Calculated properties

formula  symmetry  system  method  remark  surface energy σ [J m⁻²]  experimental value
Ga5As2Sb3(11-20) surface  #160  thickness t = 6.4 Å  PET-OMAD-S (machine-learned potential)  -  0.53  -
LaIn3(111) surface  #221  thickness t = 13.9 Å  LDA  doubtful: it includes the strain energy of another functional's geometry  0.89  -
hexagonal Rb3Sb(0001) surface  #194  thickness t = 11.1 Å  PET-OMAD-S (machine-learned potential)  -  0.15  -
MgO  Fm-3m  (110) surface, 6.0 Å film  GGA-PBE  -  2.08  MgO (Fm-3m): mean surface energy 1 J/m² (298 K, in vacuum or inert gas)
Fe2CoNi(001) surface  #63  thickness t = 6.1 Å  PET-OMat-S (machine-learned potential)  -  2.10  -
GaAlO3(010) surface  #9  thickness t = 5.6 Å  r2SCAN+rVV10  doubtful: it includes the strain energy of another functional's geometry  1.30  -
FeB-type YPt  Pnma  (010) surface, 4.5 Å film  PW91  -  1.42  -
Ru2PtNi(110) surface  #99  thickness t = 7.6 Å  r²SCAN  doubtful: it includes the strain energy of another functional's geometry  2.68  -
MgCd4STe4(010) surface  #8  thickness t = 9.1 Å  GGA-PBE  -  0.22  -
Ga3ScAl2N6(10-10) surface  #157  thickness t = 4.8 Å  MACE-MPA-0+D3(BJ) (machine-learned potential)  -  2.23  -
hexagonal GaN(10-10) surface  -  thickness t = 11.2 Å  PET-OMAD-S (machine-learned potential)  -  1.71  -
FePdNi(010) surface  #44  thickness t = 3.5 Å  BLYP  doubtful: it includes the strain energy of another functional's geometry  1.58  -
Nb(110) surface  #229  thickness t = 11.7 Å  EAM (force field)  -  2.04  Nb (Im-3m): mean surface energy 2.1 J/m² (high temperature, printed temperature unit doubtful)
HfC(0001) surface  #194  thickness t = 11.6 Å  r²SCAN  -  1.74  HfC (phase not stated): mean surface energy 2.13 J/m² (1723 K, multiphase equilibrium)
PtNiSi2(100) surface  #31  thickness t = 3.5 Å  GGA-PBE  -  1.54  -
ZrC  R3m  (11-20) surface, 4.9 Å film  PET-MAD-S 1.6 (machine-learned potential)  -  2.52  ZrC (Fm-3m): mean surface energy 0.9 J/m²
Zn3SSe2(11-20) surface  #156  thickness t = 4.0 Å  GGA-PBEsol  doubtful: it includes the strain energy of another functional's geometry  0.43  -
B3As2Sb  P3m1  (11-20) surface, 5.2 Å film  GGA-PBEsol  -  1.44  -
GaAlAs2  Cm  (010) surface, 6.0 Å film  PET-MAD-S 1.6+D3(BJ) (machine-learned potential)  -  0.87  -
fergusonite YNbO4  C2/c  (010) surface, 5.5 Å film  r²SCAN  -  1.29  -
LaIrP  I41md  (110) surface, 5.8 Å film  PET-OMAD-S (machine-learned potential)  -  1.15  -
RuCS(100) surface  #31  thickness t = 5.7 Å  GGA-PBE  -  0.82  -
Pt2Bi3Sb(0001) surface  #148  thickness t = 7.9 Å  r²SCAN  doubtful: it includes the strain energy of another functional's geometry  0.63  -
gamma-TiCu(001) surface  -  thickness t = 11.7 Å  GGA-PBEsol  -  2.73  -
zinc-blende GaAs(110) surface  #216  thickness t = 16.1 Å  WC  -  0.71  surface energy 0.86 J/m² (zinc-blende, (110) face)
KLaAl8  C2/m  (010) surface, 4.4 Å film  PET-OMat-S (machine-learned potential)  -  0.78  -
BiSi2TaO8(100) surface  #119  thickness t = 10.3 Å  LDA  doubtful: it includes the strain energy of another functional's geometry  0.73  -
TiGeSi(001) surface  #15  thickness t = 10.9 Å  GGA-PBEsol  doubtful: it includes the strain energy of another functional's geometry  1.96  -
MnP-type PtSi(010) surface  -  thickness t = 7.2 Å  LDA  doubtful: it includes the strain energy of another functional's geometry  1.96  -
Zn3SSeTe(11-20) surface  #156  thickness t = 8.2 Å  GGA-PBE  -  0.21  -
GaAl2Sb3(11-20) surface  #156  thickness t = 4.4 Å  GGA-PBE  doubtful: it includes the strain energy of another functional's geometry  0.42  -
Pb5S4Se(100) surface  #139  thickness t = 8.3 Å  PET-OMAD-S (machine-learned potential)  -  0.33  -